DFT results

We ran DFT (r2SCAN) on Ga₂AlAsSeS₂ in Cm and found that its formation enthalpy is -0.8 eV atom⁻¹.